Within vdW-DF-C09, a 2D slab of WS₂ (remark: doubtful) is found to have a work function of 5.7 eV.
Within DFT-PBE, V₆Cu₂CO in P4/mmm, No. 123 is found to have a density of states within about 0.2 eV of the Fermi level of 1.061 states/eV per atom.
Within PBE+D4, ordered AlSe₀.₅S₀.₅ in P3m1, No. 156 is found to have a volume of 23 Å³ per atom.
Sr₂TiIrS₆ in I4/m, No. 87 (pressure: 6 GPa) was studied in DFT-PBEsol, where its density of states within about 0.2 eV of the Fermi level equals 0.399 states/eV per atom.